Simulation summary

wurtzite Al₀.₇₅Sc₀.₂₅N co-doped with Si on 8.33% of cation sites and C on 8.33% of anion sites, stress-free, one quasi-random Al32Sc12Si4C4N44 cell | r²SCAN+rVV10 | √(C_33^D/ρ): 9.37 km/s
AlClI₂ on the Al/Ni-terminated (110) surface of NiAl | detailed balance with unit sticking on r²SCAN+rVV10//rev-vdW-DF2 (remark: the same calculation in rev-vdW-DF2 missed its lab check on binding energies; a pose with a barely broken bond is lower; some starts fell apart, so it may be short-lived) | log10 of the desorption rate constant in s⁻¹ at 200 °C: -4.4 | log10 of the desorption rate constant in s⁻¹ at 300 °C: -0.7 | log10 of the desorption rate constant in s⁻¹ at 400 °C: 1.9
one Pd atom on suspended single-layer 1H-TaS₂ with two vertically aligned S vacancies, one per face, where it lands, in a periodic sheet of 46 atoms | rev-vdW-DF2 | φ on the metal-atom side: 5.84 eV
reaction Sc(cyclo[CCHCHCHCH])Cp2* → ScCp2* + cyclo[CCHCHCHCH]* on Al/Sc-terminated Al3Sc(111) | harmonic transition-state theory on rev-vdW-DF2 (remark: this method missed its lab check on barriers; the surface itself rearranges) | log10 k_f(200 °C) in s⁻¹: 4.3 | log10 k_f(300 °C) in s⁻¹: 5.7 | log10 k_f(400 °C) in s⁻¹: 6.7 | lg(k_rev/s⁻¹) at 300 °C, site-normalised, unit coverages: 7.5
amorphous gallium zinc oxide with an atomic Ga:Zn ratio of 5:1, O atom (of those within 4 Å) whose 1s level changes most at an O vacancy (charge 0) | r²SCAN (remark: such values missed their lab check; a learned potential made the glass) | mean magnitude of the ¹⁷O quadrupolar coupling constant C_Q over 7 sites: 4.61 MHz | lowest absolute value of C_Q(¹⁷O) across 7 sites: 2.29 MHz | largest absolute ¹⁷O NQCC (C_Q) of 7 oxygen sites: 5.61 MHz | variability (1 SD) in the magnitude of the ¹⁷O QCC (C_Q) across 7 sites: 1.20 MHz
Ge(100)-(2×1), with one H on each dimer atom, reaction Ge-H* + BCl3 → Ge-BCl2* + HCl, 1.28 nm² cell | ωB97M-V//r²SCAN+rVV10 (remark: not checked against measurements) | energy of the adsorbed products relative to the separated reactants: 0.26 eV | ΔE_r for non-interacting reactants going to non-interacting products: 0.48 eV | by-product desorption energy: 0.21 eV
Si at the [12̄10](202̄1) STGB in hcp Ru (tilt axis [12̄10], boundary plane (202̄1)), one solute atom per 0.72 nm² | r²SCAN (remark: this method missed its lab check) | E_seg,min (from a bulk Ru substitutional site, negative if bound): -0.66 eV
Hf₀.₅Zr₀.₅O₂ with the monoclinic P21/c structure, Al acceptors on 12.5% of the cation sublattice, O-site vacancies (3.12%) providing charge compensation, stress-free, one quasi-random Hf14Zr14Al4O62 cell | HSE (remark: not checked against measurements) | computed band gap E_g (counting any defect levels): 5.5 eV
non-crystalline In–Ga–Zn oxide with [In]:[Ga]:[Zn] = 4:2:3, O atom (bonded to 2 In, 1 Ga and 1 Zn at 1.92 to 2.29 Å), defect-free, quenched sample 5 | LAK on r²SCAN geometries (remark: such values missed their lab check; a learned potential made the glass) | ¹⁷O quadrupolar coupling constant C_Q: 3.52 MHz
CoAl in Pm3̄m, boron interstitial defect, under 1 bar each of B2H6 and H2, if no compound forms | RPBE on rescaled r²SCAN geometries (remark: not checked against measurements; run without spin, though r2SCAN would give the crystal moments) | base-10 logarithm of the solid solubility of boron at 100 °C in atoms per matrix atom: -35.0 | base-10 logarithm of the solid solubility of boron at 400 °C in atoms per matrix atom: -17.1 | base-10 logarithm of the solid solubility of boron at 800 °C in atoms per matrix atom: -8.8
clean Si(100)-p(2×2) with buckled dimers, C atom (in C2H6N; bonded to 3 H and N; 2.1 Å above the adsorbate-free surface's top heavy atom) of reacted Sn(NMe2)4 (split into C6H18N3Sn (on Si) and C2H6N (on Si)), coverage 0.85 per nm² | PBEsol ΔSCF on r²SCAN+rVV10 geometries (remark: its lab check passed, but had no case like this; other products may be lower) | C 1s binding energy (referenced to the vacuum level of the adsorbate-free surface, calibrated to one measured line): 290.87 eV
Σ3 (55-1)/(117)[1-10] asymmetric tilt grain boundary in rock-salt TiN | PBEsol + Landauer transport (remark: the same calculation in r2SCAN missed its lab check on pure metals' clean boundaries; a lower structure may exist) | RA: 1.58 fΩ m² | electron reflection coefficient R (mean), (551̄) side incidence: 67.2 % | electron reflection coefficient R (mean), (117) side incidence: 64.1 % | G/A (Landauer): 0.4153 ×10¹⁵ S/m²
freestanding (110)-oriented film of rocksalt GaN (Fm-3m, 7 cation layers thick), bare | r²SCAN+rVV10 (remark: not checked against measurements; unsure, as the film's gap is nearly or fully closed in r2SCAN+rVV10; only metastable; rough) | triplet energy relative to the singlet: 1.4 eV
SiF(a) → F(a) + Si(a) on the CoSi₂(111) surface terminated by Si | RPBE//rev-vdW-DF2 (remark: the saddle has no imaginary mode on a rigid slab) | reaction barrier measured from the adsorbed reactant: 1.17 eV
polar orthorhombic (Pca21) ZrO₂ with Y on 3.12% of the cation sites and Nb on 3.12% of the cation sites, stress-free, one quasi-random Zr30YNbO64 cell, single domain, axis 1 the long one and 3 along the polarization as counted from fluorite | r²SCAN+rVV10 (remark: not checked against measurements) | C11: 365 GPa | C22: 382 GPa | C33: 368 GPa | C23: 124 GPa | C13: 107 GPa | C12: 142 GPa
aqueous [Ru(C7H6N2)(OH)(H2O)4]²⁺, octahedral, doublet, ligand bound by 1 ring N, protonated at ring N; ligand, in any protonation state: benzimidazole | ωB97M-V/SMD//B3LYP-D4 with no outer waters | IAO partial charge of Ru: 1.31 e | intrinsic atomic orbital charge on the benzimidazole ligand: 0.35 e | sum of IAO atomic charges over the OH ligand: -0.45 e | average intrinsic atomic orbital (IAO) charge per coordinated water molecule: 0.20 e | IAO partial charge of the most positively charged hydrogen atom: 0.445 e | atomic spin population of ruthenium: 0.84
AuCl₂(H₂O)₂⁺ (aq), square planar, singlet | B3LYP-D4/C-PCM with 12 explicit outer waters | mean distance from gold to the coordinated chlorine atoms: 2.289 Å | mean Au–O(H2O) bond length: 2.048 Å | number of solute–outer water hydrogen bonds with the solute as donor: 4 | number of HOH···solute hydrogen bonds from the outer waters: 1
GeAsSe in Pnna, boron interstitial defect | r²SCAN+rVV10 (remark: the guest may have taken a host atom's site) | boron Bader net charge at a total defect charge of +1: 0.41 e
LiSnS₂ in R3̄m, r2SCAN structure | LAK + Boltzmann transport with a constant mean free path (remark: not checked against measurements; the lattice has imaginary phonons at 295 K in one or more functionals) | three-axis average of the transverse orbital MR at a field-mean free path product of 100 T nm: 0.25 % | three-axis average of the transverse orbital MR at a field-mean free path product of 1000 T nm: 17 % | longitudinal Lorentz-force magnetoresistance Δρ/ρ_0 (three-axis mean, B × mean free path = 100 T nm): 0.20 % | longitudinal Lorentz-force magnetoresistance Δρ/ρ_0 (three-axis mean, B × mean free path = 1000 T nm): 13 %
aqueous reaction Si(NHSiH₃)₂(NH₂)-NHSiH₃ + HF₂⁻ (Si–N scission, SiN_x cluster model), 3 further explicit waters, etchant at 1 mol/L, associative path | r²SCAN-D4/SMD//B3LYP-D4 (remark: this method missed its lab check; the change with temperature is unreliable; probably overstates the barrier, as another protonated group would leave first; ωB97M-V's Si-N barriers are far below those from measured etch rates) | log10 k (Eyring, per bond, k in s⁻¹, 80 °C, 1 M etchant): 2.3
FeB-type TiB | GGA-PBEsol (remark: not checked against measurements) | total EPC strength λ: 0.270 | λ_tr along the a axis: 0.279 | λ_tr along the b axis: 0.336 | c-axis transport electron–phonon coupling constant: 0.290 | logarithmic average phonon frequency ω_log: 38.5 meV
t-ZrO₂ (101) slab in vacuum (P42/nmc, 5 cation layers), indexed on a 3.6 × 3.6 × 5.2 Å cell, with 4 HF taken up on each face per 45 Å² cell | r²SCAN+rVV10 (remark: the same calculation in HSE06 missed its lab check; sensitive to the arrangement of H; the k-mesh can miss a band edge) | bulk-referenced ionization potential (average of the two surfaces): 7.41 eV
amorphous indium zinc oxide with an atomic In:Zn ratio of 1:3, Zn atom (bonded to 4 O; 3.02 Å from the defect) at an O vacancy (charge 0; the missing O was bonded to 1 In and 3 Zn; nearest metals Zn at 1.7 Å, In at 1.9 Å, Zn at 1.9 Å, Zn at 2.2 Å and Zn at 3.0 Å) | LAK on r²SCAN geometries (remark: such values missed their lab check; a learned potential made the glass; it may ionize in a larger cell) | ⁶⁷Zn quadrupole coupling C_Q (eQV_zz/h): 22.0 MHz
polar orthorhombic (Pca21) HfO₂ with Al on 6.25% of the cation sites and Nb on 6.25% of the cation sites, stress-free, one quasi-random Hf28Al2Nb2O64 cell | HSE06 on r²SCAN+rVV10 geometries (remark: not checked against measurements) | computed band gap E_g (counting any defect levels): 4.7 eV